Within LAK on r²SCAN geometries, a Ga atom (bonded to 4 O at 1.83 to 1.91 Å) in non-crystalline Ga-Zn oxide of metal composition Ga:Zn = 5:1 (pristine, quenched model 3) (remark: such values missed their lab check; a learned potential made the glass) is found to have a quadrupole coupling C_Q of ⁷¹Ga of 20.4 MHz.

Within DFT (r2SCAN), a Ga atom (bonded to 4 O; 3.83 Å from the defect) at an O vacancy holding one H (charge -1; as H on metal; the missing O was bonded to 1 Ga and 2 Zn; nearest metals Zn at 1.5 Å, Zn at 2.1 Å, Ga at 2.7 Å, Ga at 2.9 Å and Ga at 3.4 Å) in amorphous Ga-Zn oxide (Ga:Zn = 1:1) (remark: such values missed their lab check; a learned potential made the glass; metals trap two of the electrons) is found to have a quadrupole coupling C_Q of ⁷¹Ga of 14.9 MHz and a field-gradient asymmetry η of 0.17.

A Ga atom (bonded to 4 O; 2.94 Å from the defect) at interstitial H (charge -1; as a hydroxyl; nearest metals Ga at 2.4 Å, Ga at 2.5 Å, Ga at 2.7 Å, Ga at 2.7 Å and Ga at 2.8 Å) in amorphous Ga2O3 was studied in DFT (r2SCAN) (remark: such values missed their lab check; a learned potential made the glass; metals trap two of the electrons; the sign means little, as η is near 1), where its quadrupole coupling C_Q of ⁷¹Ga equals 20.2 MHz and its field-gradient asymmetry η equals 0.96.

A Ga atom (bonded to 4 O; 3.94 Å from the defect) at interstitial H (charge +1; as a hydroxyl; nearest metals Ga at 2.5 Å, Ga at 2.6 Å, In at 2.7 Å, Ga at 3.2 Å and Ga at 3.4 Å) in amorphous In-Ga oxide (In:Ga = 1:5) was studied in HSE06 on r²SCAN geometries (remark: such values missed their lab check; a learned potential made the glass; includes a lasting rearrangement of the glass), where its quadrupole coupling C_Q of ⁷¹Ga equals 26.1 MHz.